According to r2SCAN meta-GGA, BiMg3Sb (P3m1) (remark: the crystal is unstable) has a reaction energy ΔEr for decomposition yielding solid Mg of 0.49 eV per Mg atom.
At the r2SCAN meta-GGA level, Rh2MgSb (Fm-3m) (remark: the crystal is unstable) shows a reaction energy ΔEr for decomposition yielding solid Mg of 0.43 eV per Mg atom.